Calculated properties

TlV₅S₈ (Cm, no. 8) / r2SCAN and HSE06 (remark: signs depend on the cell's orientation) / piezoelectric strain coefficient d31: 1.2 pC/N / piezoelectric strain coefficient d32: 0.3 pC/N / piezoelectric strain coefficient d33: -1.0 pC/N / piezoelectric strain coefficient d35: -3.4 pC/N